Simulation summary

Compound, Space group, System, Theory, Result
AuRb₃Ge₄, Pmmn, at T = 300 K, DFT (r2SCAN), median group velocity of heat-carrying phonons along the direction of lowest thermal conductivity 0.95 km s⁻¹; median lifetime of heat-carrying phonons along the direction of lowest thermal conductivity 14 ps
La2OS2, Cmc21, at 300 K, DFT (r2SCAN), median velocity of phonons carrying heat along the best-conducting direction 2.1 km s⁻¹; median lifetime of heat-carrying phonons along the direction of highest thermal conductivity 6.7 ps
orthorhombic CuGeO3, Pmma, at 300 K, r2SCAN+rVV10, median group velocity of heat-carrying phonons along the direction of lowest thermal conductivity 1.6 km s⁻¹; median lifetime of heat-carrying phonons along the direction of lowest thermal conductivity 13 ps
paraelectric SbSI, Pnma, at T = 300 K, r2SCAN+rVV10, median velocity of phonons carrying heat along the best-conducting direction 1.5 km s⁻¹; median lifetime of heat-carrying phonons along the direction of highest thermal conductivity 7.4 ps
Ge₂P₂S₆, Pc, at T = 300 K, r2SCAN+rVV10, median group velocity of heat-carrying phonons along the direction of lowest thermal conductivity 1.6 km s⁻¹; median lifetime of heat-carrying phonons along the direction of lowest thermal conductivity 14 ps
IrMg₂BiO₈, Cmmm, at T = 600 K, DFT (r2SCAN), median group velocity of heat-carrying phonons along the direction of lowest thermal conductivity 1.9 km s⁻¹; median lifetime of heat-carrying phonons along the direction of lowest thermal conductivity 9.0 ps
KLiMn2Si4O12, C2/m, at 600 K, r2SCAN+U, median group velocity of heat-carrying phonons along the direction of lowest thermal conductivity 2.0 km s⁻¹; median lifetime of heat-carrying phonons along the direction of lowest thermal conductivity 4.2 ps
CsFe3(SeO3)2F6, P-3m1, at 300 K, r2SCAN+U, median group velocity of heat-carrying phonons along the direction of lowest thermal conductivity 1.4 km s⁻¹; median lifetime of heat-carrying phonons along the direction of lowest thermal conductivity 15 ps
Ta₃S₂, Aem2, at T = 300 K, DFT (r2SCAN), median group velocity of heat-carrying phonons along the direction of lowest thermal conductivity 1.7 km s⁻¹; median lifetime of heat-carrying phonons along the direction of lowest thermal conductivity 59 ps
ThNF, R-3m, at T = 600 K, DFT (r2SCAN), median group velocity of heat-carrying phonons along the direction of lowest thermal conductivity 1.7 km s⁻¹; median lifetime of heat-carrying phonons along the direction of lowest thermal conductivity 11 ps
LiGaW2O8, P2/c, at 300 K, DFT (r2SCAN), median velocity of phonons carrying heat along the best-conducting direction 2.0 km s⁻¹; median lifetime of heat-carrying phonons along the direction of highest thermal conductivity 6.1 ps
CrCaP₂O₇, P-1, at T = 300 K, r2SCAN+U, median group velocity of heat-carrying phonons along the direction of lowest thermal conductivity 1.8 km s⁻¹; median lifetime of heat-carrying phonons along the direction of lowest thermal conductivity 2.6 ps